formula & case & functional & remark & quadrupole coupling C_Q of ¹¹⁵In [MHz] \\
\hline
In-Ga-Zn oxide (amorphous, 4:1:1 metal atomic ratio) & In atom (bonded to 5 O at 2.00 to 2.29 Å), quenched structure 6, no defects & LAK on r2SCAN geometries & such values missed their lab check, which had only other elements; a learned potential made the glass & -350 \\
amorphous indium-gallium oxide (1:1 In:Ga) & In atom (bonded to 5 O and 1 H; to 5 O without the defect; 2.12 Å from the defect) at interstitial H (charge -1; as H on metal; nearest metals In at 1.8 Å, In at 2.1 Å, In at 3.1 Å, Ga at 3.3 Å and Ga at 3.3 Å) & HSE06 on r2SCAN geometries & such values missed their lab check, which had only other elements; a learned potential made the glass; usually not the lowest form at this charge; includes a lasting rearrangement of the glass & -260 \\